With r2SCAN+U, we obtain for the silver uranium osmium oxide AgUOsO6 (#4) a volume of 13.8 Å³/atom.

Calculations on ScMnCo2 intermetallic (#225) with DFT-PBE yield a volume of 13.3 Å³/atom.

Calculations on the zinc indium phosphide ZnIn2P2 (#8) with r2SCAN+rVV10 yield a volume of 26.8 Å³/atom.

Calculations on La2O3Te (#35) with r2SCAN+rVV10 yield a volume of 19.2 Å³/atom.

With r2SCAN+rVV10, we obtain for the thorium iridium chloride Th2IrCl2 (#164) a volume of 28.1 Å³/atom.

Calculations on Pb2FeO2(PO4) (Cmcm) with r2SCAN+U yield a volume of 14.8 Å³/atom.

Calculations on the sodium lutetium oxide NaLuO2 (#166) with DFT-PBE yield a volume of 13.5 Å³/atom.

With DFT-PBE, we obtain for LaCo4Si4 (I4/m) a volume of 14.4 Å³/atom.

With DFT-PBE, we obtain for KCaBi intermetallic (#129) a volume of 41.6 Å³/atom.

With DFT-r2SCAN, we obtain for FeTiSiO5 (#9) a volume of 11.4 Å³/atom.

With DFT-r2SCAN, we obtain for Ca2SbF4 (R-3m) a volume of 17.0 Å³/atom.

With DFT-PBE, we obtain for Hg3TeCl4 (#143) a volume of 42.7 Å³/atom.

With DFT-PBE, we obtain for LiSbO2 (#7) a volume of 17.6 Å³/atom.

Calculations on the iron cobalt hydride Fe2CoH (#71) with DFT-r2SCAN yield a volume of 9.2 Å³/atom.

Calculations on nickel trifluoride (#19) with r2SCAN+U yield a volume of 10.2 Å³/atom.

With DFT-r2SCAN, we obtain for the lutetium tantalum nitride LuTaN2 (#225) a volume of 11.2 Å³/atom.